Computed values

Calculations on Cl migration by the interstitial mechanism in rhombohedral LaAlO3 (space group R-3c) (path: the lowest for long-range travel, charge +1) with r2SCAN meta-GGA (remark: rough, as the host's stress is far from linear; a rival form or path lies close; depends on the cell's size; it may have changed its form; not checked against measurements) yield a lowest migration barrier over all orientations with uniaxial stress along [100] giving +1% strain of 1.900 eV.